{"compound": "KH2AsO4", "space_group": "I4cm", "lab value": "KH2AsO4 (I-42d): formation enthalpy = -1180.7 kJ/mol (298 K)", "method": "r2SCAN+rVV10", "energy of formation [eV/atom]": -1.46}
{"compound": "CrLaC2", "space_group": "P4/nmm", "method": "r²SCAN", "energy of formation [eV/atom]": -0.05}
{"compound": "Na2CaSb2", "space_group": "P42/mnm", "method": "GGA-PBE", "energy of formation [eV/atom]": -0.55}
{"compound": "Tl2InGaTe4", "space_group": "I-42m", "method": "r2SCAN+rVV10", "energy of formation [eV/atom]": -0.46}
{"compound": "Ru4Cu3O12", "space_group": "P-1", "method": "r²SCAN", "energy of formation [eV/atom]": -0.93}
{"compound": "BeBa3S4", "space_group": "I-43m", "method": "HSE", "energy of formation [eV/atom]": -1.79}
{"compound": "BiAgCs2F6", "space_group": "I4/m", "method": "r2SCAN+rVV10", "energy of formation [eV/atom]": -2.52}
{"compound": "ZrLaAs", "space_group": "I4/mmm", "system": "no spin", "method": "r²SCAN", "energy of formation [eV/atom]": -1.11}
{"compound": "CsBi", "space_group": "P4122", "method": "GGA-PBE", "energy of formation [eV/atom]": -0.35}
{"compound": "PbHf3", "space_group": "Pm-3m", "method": "r²SCAN", "energy of formation [eV/atom]": -0.06}
{"compound": "Cr3Te4", "space_group": "C2/m", "method": "GGA-PBE", "energy of formation [eV/atom]": -0.17}
{"compound": "Cr2AlC MAX phase", "space_group": "P63/mmc", "method": "r²SCAN", "energy of formation [eV/atom]": -0.13}